{"compound": "Y2MgTe4", "space_group": "#141", "system": "Ag_Mg defect, 1 out of 4", "method": "PBEsol", "calculated widest gap near the Fermi level [eV]": 0.413, "calculated gap between filled and empty levels [eV]": 0.000}
{"compound": "gamma-MoC", "space_group": "P-6m2", "method": "optB88-vdW", "density of states within about 0.4 eV of the Fermi level [states/eV per atom]": 0.236}